Computed values

formula & space group & system & functional & remark & result \\
\hline
Zr$_{3}$AlN & Pm-3m & - & DFT-r2SCAN & - & average volume per atom 17.7 A^3/atom \\
AgCuAl$_{2}$S$_{4}$ & I-4 & temperature: 300 & DFT-r2SCAN & - & lattice thermal conductivity κ$_{L}$ in the c direction at 300 K from the phonon BTE with the r2SCAN functional 1.78 W m⁻¹ K⁻¹ \\
KCu3Te3 & R-3 & - & DFT-r2SCAN & - & incompressibility 30 GPa \\
Sc$_{4}$NiGe$_{8}$ & Pmm2 & - & DFT-PBEsol & - & rigidity modulus 60 GPa; elastic modulus (E) 149 GPa \\
zavaritskite (BiOF) & - & - & r2SCAN with independent particles and HSE06's gap, at 589 nm & - & birefringence at 589 nm (if below the direct band gap) 0.102; refractive index at 589 nm (for photon energies below the direct gap) 2.18 \\
double perovskite LiLa$_{2}$RuO$_{6}$ & - & - & r2SCAN with the gap of HSE06, with independent particles & - & k$_{film}$(365 nm) 0.22; index of refraction of the film at 365 nm 2.50 \\
NiAsO3 & P1 & - & r2SCAN+DMFT at 600 K with no U on the anions & - & photon energy at α = 5 × 10⁴ cm⁻¹ for an insulator in DMFT 3.8 eV; solar-weighted absorptance of the 200-nm-thick insulator film from dynamical mean-field theory 1 %; α$_{DMFT}$(λ = 633 nm) 0.0 per μm; 633 nm optical reflectivity within DMFT 12 %; energy gap of the paramagnetic state in the DFT+DMFT calculation of optical properties 3.5 eV \\
Mg$_{4}$Mo$_{2}$O$_{9}$ & P-3c1 & - & HSEsol & - & magnetic moment 0.00 Bohr magnetons per atom \\
Sc2CI2 & R-3m & - & DFT-HSE06 & with a gap too narrow to bar tunnelling & drain-induced barrier lowering (DIBL) of the n-channel transistor 96 mV/V; sub-threshold swing S of the n-type device 76 mV per decade \\
Sb$_{3}$Te$_{2}$ & R-3m & - & G₀W₀@r2SCAN & - & G0W0/r2SCAN relative band narrowing at E$_{F}$ 0.00 %; occupied bandwidth from G₀W₀ on top of r²SCAN 12.96 eV; G_0W_0(r²SCAN) QP spectral weight Z at the Fermi energy 0.737 \\
TlSbP2Se6 & P21 & - & r2SCAN+rVV10 & - & heat of formation -0.26 eV atom⁻¹ \\
MoTeSe & P-3m1 & - & r2SCAN+rVV10 & - & heat of formation -0.50 eV atom⁻¹ \\